DFT results

## LiTi2O4 spinel, double counting: following, kelvin: 600
r2SCAN+DMFT at 600 K, paramagnetic results
DMFT gap in the paramagnetic phase: 0.0 eV
DMFT mass enhancement: 1.45

## double perovskite Ca2NiWO6, double counting: following, kelvin: 600
r2SCAN+DMFT at 600 K, paramagnetic results
DMFT gap in the paramagnetic phase: 3.4 eV
maximum persistent local magnetic moment along one axis in the paramagnetic state (DMFT): 1.86 Bohr magnetons
largest instantaneous local magnetic moment along one axis from DMFT: 1.90 Bohr magnetons